DFT (r2SCAN) run on IrO₂ (No. 136), rutile structure, shear on the (110) plane in the [001] direction, remaining stresses relaxed to zero (remark: past the first instability in r2SCAN) finished: shortest Ir–O bond length at peak stress among bonds present in the unstrained crystal = 1.89 angstrom, maximum Ir–O bond length at peak stress (bonds as defined in the unstrained crystal) = 2.19 angstrom